Computed values

amorphous InGaZnO4 (cooled at 270 K/ps), In atom (neighbours O at 2.10, 2.17, 2.20, 2.23, 2.24 and 2.32 Å; nearest metal Zn at 2.96 Å; 2.81 Å from the defect) at interstitial H (charge +1; as a hydroxyl; nearest metals Zn at 2.4 Å, Zn at 2.5 Å, Ga at 2.6 Å, In at 2.8 Å and Zn at 2.8 Å) / LAK on r²SCAN geometries (remark: such values missed their lab check, which had only other elements; a learned potential made the glass; includes a lasting rearrangement of the glass; the sign means little, as η is near 1) / quadrupole coupling C_Q of ¹¹⁵In: -226 MHz / field-gradient asymmetry η: 0.91